First-principles data

1. In₂B₂N₃Sb in Cm: GGA-PBE ρ_calc 5.274 g/cc, nearest-neighbor distance averaged over all atoms 1.740 Å, unit-cell parameter a 14.09 Å, lattice constant b 3.050 Å, length of lattice vector c 6.357 Å, lattice parameter β (conventional cell) 106.9 deg
2. Ge8STe7 in Pmmm: GGA-PBEsol ρ_calc 6.276 g/cc, nearest-neighbor distance averaged over all atoms 2.872 Å, unit-cell parameter a 4.134 Å, lattice constant b 8.257 Å, length of lattice vector c 11.68 Å, average nearest-neighbor distance at the 6-coordinate Ge site 2.922 Å
3. CdHgSe₂ in P4̄m2: GGA-PBEsol ρ_calc 6.828 g/cc, nearest-neighbor distance averaged over all atoms 2.644 Å, unit-cell parameter a 4.331 Å, length of lattice vector c 6.105 Å, d_min(Hg–any atom) 2.659 Å
4. Cs₂TlGaCl₆ in Fm3̄m: GGA-PBEsol ρ_calc 4.099 g/cc, nearest-neighbor distance averaged over all atoms 2.720 Å, unit-cell parameter a 10.68 Å, average nearest-neighbor distance at the 6-coordinate Tl site 2.962 Å
5. InGaN2 in P-6m2: r²SCAN ρ_calc 6.698 g/cc, nearest-neighbor distance averaged over all atoms 2.062 Å, unit-cell parameter a 3.572 Å, length of lattice vector c 4.770 Å, average nearest-neighbor distance at the 5-coordinate Ga site 2.191 Å
6. PbSi₃C₃Sn in P3m1, -1.5% uniaxial strain along [11-20]: rev-vdW-DF2 (remark: doubtful: the cells may differ in a second way, such as a distortion that only some of them made, so their differences needn't come from the stated change) ρ_calc 6.033 g/cc, mean transverse normal strain 0.143 %
7. GePdO₂ in Imma: GGA-PBE ρ_calc 6.345 g/cc, nearest-neighbor distance averaged over all atoms 2.058 Å, unit-cell parameter a 5.206 Å, lattice constant b 9.446 Å, length of lattice vector c 4.492 Å, average nearest-neighbor distance at the 4-coordinate Ge site 2.111 Å
8. rock-salt SrS in Fm-3m: GGA-PBE ρ_calc 3.569 g/cc, nearest-neighbor distance averaged over all atoms 3.031 Å, unit-cell parameter a 6.062 Å, average nearest-neighbor distance at the 6-coordinate S site 3.031 Å; vs lab value: density = 3.7 g/cm³ (cubic, 288 K), a = 6.02 Å (298 K)
9. diamond (C): GGA-PBEsol ρ_calc 3.546 g/cc, nearest-neighbor distance averaged over all atoms 1.540 Å, unit-cell parameter a 3.557 Å, d_min(C–any atom) 1.540 Å; vs lab value: density = 3515 kg/m³ (diamond, CVD diamond), a = 3.6 Å (diamond)
10. InAlP₂ in R3̄m: GGA-PBEsol ρ_calc 4.668 g/cc, nearest-neighbor distance averaged over all atoms 2.581 Å, unit-cell parameter a 3.716 Å, length of lattice vector c 18.18 Å, average nearest-neighbor distance at the 6-coordinate P site 2.630 Å
11. Hf3ZrN4 in Pm-3m: r²SCAN ρ_calc 12.19 g/cc, nearest-neighbor distance averaged over all atoms 2.265 Å, unit-cell parameter a 4.531 Å, average nearest-neighbor distance at the 6-coordinate Zr site 2.265 Å
12. PdNi3Si8 in Cmmm: GGA-PBEsol ρ_calc 5.098 g/cc, nearest-neighbor distance averaged over all atoms 2.349 Å, unit-cell parameter a 7.707 Å, lattice constant b 11.13 Å, length of lattice vector c 3.851 Å, average nearest-neighbor distance at the 8-coordinate Pd site 2.448 Å
13. ScPO4 in I-4: GGA-PBE ρ_calc 1.753 g/cc, nearest-neighbor distance averaged over all atoms 1.612 Å, unit-cell parameter a 5.722 Å, length of lattice vector c 8.098 Å, average nearest-neighbor distance at the 4-coordinate Sc site 1.964 Å; vs lab value: ScPO4 (pretulite, I41/amd): density = 3.71 g/cm³ (calculated from X-ray cell)
14. hexagonal close-packed Mo: GGA-PBEsol ρ_calc 10.20 g/cc, nearest-neighbor distance averaged over all atoms 2.732 Å, unit-cell parameter a 2.732 Å, length of lattice vector c 4.836 Å, d_min(Mo–any atom) 2.732 Å; vs lab value: Mo (Im-3m): density = 10.1 g/cm³ (293 K)
15. Y₂MnAlO₆ in P4/mmm: DFT-LDA ρ_calc 5.998 g/cc, nearest-neighbor distance averaged over all atoms 1.978 Å, unit-cell parameter a 3.657 Å, length of lattice vector c 7.365 Å, average nearest-neighbor distance at the 12-coordinate Y site 2.592 Å
16. HfVO4 in I-4m2, started as Imm2: GGA-PBEsol ρ_calc 6.658 g/cc, nearest-neighbor distance averaged over all atoms 1.947 Å, unit-cell parameter a 3.840 Å, length of lattice vector c 9.925 Å, d_min(V–any atom) 1.930 Å
17. As2Te3 in C2/m: PBE+D3(BJ) ρ_calc 6.501 g/cc, nearest-neighbor distance averaged over all atoms 2.745 Å, unit-cell parameter a 14.02 Å, lattice constant b 4.026 Å, length of lattice vector c 9.701 Å, lattice parameter β (conventional cell) 96.31 deg; vs lab value: density = 6.25 g/cm³ (monoclinic), a = 14.4 Å (300 K, on the paper's own axes)
18. La5Sb3 in P63/mcm: GGA-PBE ρ_calc 6.646 g/cc, nearest-neighbor distance averaged over all atoms 3.263 Å, unit-cell parameter a 9.568 Å, length of lattice vector c 6.680 Å, average nearest-neighbor distance at the 11-coordinate Sb site 3.520 Å; vs lab value: a = 9.42, c = 6.62 Å (D8_8)
19. ZnAl2CGe in P3m1: GGA-PBE ρ_calc 4.004 g/cc
20. SrZr₃O₆ in R32: GGA-PBEsol ρ_calc 5.846 g/cc, nearest-neighbor distance averaged over all atoms 2.098 Å, unit-cell parameter a 5.916 Å, length of lattice vector c 12.86 Å, first-shell ⟨d⟩ at the Zr site 2.140 Å
21. ScAl₇N₈ in P3m1: GGA-PBEsol ρ_calc 3.293 g/cc, nearest-neighbor distance averaged over all atoms 1.909 Å, unit-cell parameter a 3.153 Å, length of lattice vector c 20.25 Å, average nearest-neighbor distance at the 4-coordinate Sc site 2.030 Å
22. wurtzite HgTe: GGA-PBEsol ρ_calc 7.866 g/cc, nearest-neighbor distance averaged over all atoms 2.822 Å, unit-cell parameter a 4.603 Å, length of lattice vector c 7.553 Å, average nearest-neighbor distance at the 4-coordinate Hg site 2.823 Å; vs lab value: HgTe (coloradoite, F-43m): density = 8.09 g/cm³ (given as specific gravity of mineral)
23. SrGeCO in P3m1: r²SCAN ρ_calc 4.083 g/cc, nearest-neighbor distance averaged over all atoms 2.100 Å, unit-cell parameter a 3.878 Å, length of lattice vector c 5.878 Å, average nearest-neighbor distance at the 4-coordinate Sr site 2.478 Å
24. CaZrC₄ in P1̄, P-1 order with 50% unlike pairs: GGA-PBEsol ρ_calc 3.921 g/cc, nearest-neighbor distance averaged over all atoms 1.659 Å, unit-cell parameter a 3.514 Å, lattice constant b 3.906 Å, length of lattice vector c 6.431 Å